Simulation summary

compound & system & method & remark & oxygen-17 quadrupolar coupling C_Q [MHz] \\
\hline
amorphous InGaZnO4 (cooled at 3 K/ps) & O atom (bonded to 1 In, 1 Ga and 1 Zn; 2.73 Å from the defect) at an O vacancy (charge 0; the missing O was bonded to 1 In, 1 Ga and 2 Zn; nearest metals Ga at 1.5 Å, Zn at 1.5 Å, In at 2.2 Å, Zn at 2.5 Å and Zn at 3.6 Å) & LAK on r2SCAN geometries & such values missed their lab check; a learned potential made the glass & 5.46 \\